Calculated properties

[DFT-r2SCAN] La4PbBi (space group I4mm): maximum local magnetic moment = 0.42 μ_B, magnetic polarization J = 0.15 T, absolute spin polarisation at the Fermi level = 25 %, lowest energy among non-FM spin configurations, referenced to FM = 7 meV per magnetic atom
[DFT-PBE] β-indium monochloride (space group Cmcm): density = 3.98 g/cm^3, decomposition energy (negative if stable) = -23 meV per atom, cohesive energy (E_coh) = 2.74 eV/atom; vs experiment: density = 4.18 g/cm³ (red, 298 K); InCl (P213): cohesive energy = 2.95 eV per atom